Calculations on monoclinic Cs₂CrF₄ (No. 12) with r2SCAN+U yield a formation energy per atom of -2.87 eV per atom.

Calculations on monoclinic AgHgInI₆ (No. 5) with PBE yield a formation energy per atom of -0.39 eV per atom.

With r2SCAN+D4, we obtain for monoclinic TeClF₅ (No. 4) a formation energy per atom of -1.93 eV per atom.

Calculations on monoclinic Sr₂NiTaO₆ (No. 12) with r²SCAN yield a formation energy per atom of -2.73 eV per atom.

Calculations on LaRu2B2 (Fddd) with r²SCAN yield a formation energy per atom of -0.59 eV per atom.

Calculations on Ca3InSnI5 (P3m1) with optB86b-vdW yield a formation energy per atom of -1.25 eV per atom.

With PBE, we obtain for Nb2IrB2 (Cmmm) (no spin) a formation energy per atom of -0.69 eV per atom.

With r²SCAN, we obtain for monoclinic NaFe(SeO₃)₂ (No. 14) a formation energy per atom of -1.26 eV per atom.